Calculated properties

## tetragonal Al2AuPdLa in No. 129
r2SCAN meta-GGA results
ε_2^inter(0.5 eV): 91
ε_2^inter(0.75 eV): 64
ε_2^inter(1 eV): 38
ε_2^inter(1.25 eV): 25
ε_2^inter(1.5 eV): 16
ε_2^inter(2 eV): 12

## monoclinic Na2HPO4 (dibasic sodium phosphate) in No. 4
r2SCAN meta-GGA results
EFG tensor eigenvalue V_zz for H: 1.95 ×10²¹ V/m²
H-site field-gradient asymmetry parameter: 0.19
magnitude of e²qQ/h at the H site: 0.135 MHz
H NQR frequency ν_NQR (highest line): 0.108 MHz
EFG tensor eigenvalue V_zz for P: 4.93 ×10²¹ V/m²
P-site field-gradient asymmetry parameter: 0.49

## C16H20Cl2NiO10 in P-1
r2SCAN+rVV10 results
EFG tensor eigenvalue V_zz for Ni: 2.32 ×10²¹ V/m²
Ni-site field-gradient asymmetry parameter: 0.56
magnitude of e²qQ/h at the Ni site: 9.10 MHz
Ni NQR frequency ν_NQR (highest line): 4.78 MHz
EFG tensor eigenvalue V_zz for Cl: 35.4 ×10²¹ V/m²
Cl-site field-gradient asymmetry parameter: 0.05

## orthorhombic Bi2InAu3 in No. 63
r2SCAN+rVV10 results
second-order elastic constant C11: 99.5 GPa
second-order elastic constant C12: 84.8 GPa
second-order elastic constant C13: 66.6 GPa
second-order elastic constant C22: 106 GPa
second-order elastic constant C23: 69.3 GPa
second-order elastic constant C33: 158 GPa

## monoclinic IrMg3Y in No. 11
r2SCAN meta-GGA results
ε_2^inter(0.5 eV): 81
ε_2^inter(0.75 eV): 56
ε_2^inter(1 eV): 41
ε_2^inter(1.25 eV): 29
ε_2^inter(1.5 eV): 22
ε_2^inter(2 eV): 15

## orthorhombic Ag3Zr2Sc3 in No. 71
r2SCAN meta-GGA results
ε_2^inter(0.5 eV): 76
ε_2^inter(0.75 eV): 52
ε_2^inter(1 eV): 29
ε_2^inter(1.25 eV): 20
ε_2^inter(1.5 eV): 25
ε_2^inter(2 eV): 15

## tetragonal Tl5IF8 in No. 82
r2SCAN meta-GGA results
average Bader volume of Tl: 29.6 Å^3
average Bader volume of I: 25.1 Å^3
average Bader volume of F: 15.7 Å^3

## cubic Ir6Bi4O19 in No. 197
r2SCAN meta-GGA results
Bi-6s N(E_F) per eV per Bi atom: 0.018
Bi-6p N(E_F) per eV per Bi atom: 0.090
Ir-5d N(E_F) per eV per Ir atom: 0.58
O-2p N(E_F) per eV per O atom: 0.11